Simulation summary

| Crystal | Space group | System | Functional | Computed surface band gap [eV] |
|---|---|---|---|---|
| (21-1)-oriented ordered Ge0.0625Si0.9375 surface | P-1, #2 | GeSi15 termination above GeSi15 | r2SCAN | 0.00 |